We ran r2SCAN meta-GGA on a (11$\bar{2}$0)-oriented surface of Zn$_2$Au$_2$CaSr (P$\bar{3}$m1, #164) (film 4.5 angstroms in thickness) and found that its average distance from each atom to its closest neighbor is 2.717 angstrom, its extent of the slab's atomic coordinates along the surface normal is 2.965 angstrom and its shortest interatomic distance d$_{min}$ is 2.569 angstrom. When a (010)-oriented surface of Ag$_4$AuPd (C2/m, #12) (film 8.1 angstroms in thickness) is calculated with DFT (PBEsol), the density of states N(E) averaged over approximately E$_F$ ± 0.2 eV is 0.279 states/eV per atom.